First-principles data

We ran HSE06 on trigonal Al2SeO6 in P321 and found that its magnetic moment is 0.00 μB per atom. We ran HSE06 on triclinic Mn2F5 in P-1 and found that its volume per atom is 13.6 Å³ per atom. When Rh4SiSe7 in R3 (no spin) is calculated with r²SCAN+rVV10, the heat of formation is -0.54 eV/atom. We ran r²SCAN on tetragonal Ti7Mn8AlH2 in P4/mmm and found that its bulk modulus is 63 GPa. We ran r²SCAN on trigonal Tc2Ag2Zn in P-3m1 (non-spin-polarized) and found that its volume per atom is 15.3 Å³ per atom. We ran r²SCAN on ScZn2Ga in P3 and found that its heat of formation is -0.44 eV/atom. When the (31-1) surface of monoclinic La2TiVO6 in C2/m is calculated with r²SCAN, the surface energy per unit area is 1.27 J m-2. When tetragonal Mn3Cu in P4/nmm is calculated with r²SCAN, the magnetic moment is 0.00 μB per atom. We ran r²SCAN+rVV10 on trigonal In2SiSe5 in P-3m1 and found that its volume per atom is 23.9 Å³ per atom. We ran r²SCAN on monoclinic Ca2TaTe4 in P2/m and found that its volume per atom is 31.2 Å³ per atom. We ran r²SCAN+rVV10 on monoclinic Zn2AlO2(AsO4) in P2_1/m and found that its heat of formation is -1.94 eV/atom. We ran r²SCAN on tetragonal W2MnB2 in P4/mbm and found that its modulus of rigidity (G) is 208 GPa and its elastic modulus is 511 GPa. We ran r²SCAN+rVV10 on Sc2WTe5 in P-1 and found that its volumetric mass density is 6.50 g/cm3, its decomposition energy ΔEd (compound minus competing phases) is 37 meV/atom, its E_coh is 4.57 eV/atom and its D(EF) is 0.14 per eV per atom. When monoclinic CaTiRhAgBi3 in P2_1/m is calculated with r²SCAN (remark: the magnetic order is undecided), the maximum atomic magnetic moment μ_max is 0.78 Bohr magnetons, the magnetization is 0.03 T, the magnitude of the spin polarisation of the Fermi-level density of states is 17 % and the lowest energy among non-FM spin configurations, referenced to FM is -1 meV per magnetic atom. We ran r²SCAN on monoclinic Ba2GeSiP4 in C2 and found that its heat of formation is -0.73 eV/atom. When monoclinic Co2TaTe2 in P2/m (non-spin-polarized) is calculated with r²SCAN+rVV10, the heat of formation is -0.23 eV/atom.